Computed values

B3PW91 run on BN (F-43m), at 8 GPa finished: theoretical Eg = 6.36 eV; vs measured: BN (cubic, F-43m) at ambient pressure: band gap 6.5 eV
GGA-PBEsol run on α-NbPd₃ finished: N(E) within ~0.2 eV of EF = 0.466 states/eV per atom, mean Fermi speed = 4.596 10⁵ m/s, modulus of rigidity (Hill average) = 95.76 GPa, Young's modulus (Voigt–Reuss–Hill average) = 252.2 GPa, elastic tensor component C11 = 309.1 GPa, elastic tensor component C12 = 201.5 GPa